Simulation summary

| Formula | Symmetry | Functional | Result |
|---|---|---|---|
| K2WO2(P2O7) | C2/c, monoclinic | r2SCAN shifted to the HSE06 gap | refractive index at long wavelengths 1.66; electronic permittivity 2.77; refractive index at 589 nm 1.69; birefringence at long wavelengths 0.029; birefringence at 589 nm 0.030; Abbe number 42 |
| TmPaN2Se | I4mm, tetragonal | r2SCAN shifted to the HSE06 gap | refractive index at long wavelengths 2.88; electronic permittivity 8.30; refractive index at 589 nm 3.18; birefringence at long wavelengths 0.292; birefringence at 589 nm 0.396; onset of direct absorption at 1 per μm 2.68 eV |
| CsRb2NpO5 | Immm, orthorhombic | r2SCAN shifted to the HSE06 gap + SOC | refractive index at long wavelengths 1.85; electronic permittivity 3.41; refractive index at 589 nm 1.90; birefringence at long wavelengths 0.022; birefringence at 589 nm 0.023; Abbe number 16 |
| Bi2InO4Cl | P4/mmm, tetragonal | r2SCAN shifted to the HSE06 gap | refractive index at long wavelengths 2.23; electronic permittivity 4.98; refractive index at 589 nm 2.31; birefringence at long wavelengths 0.082; birefringence at 589 nm 0.080; Abbe number 20 |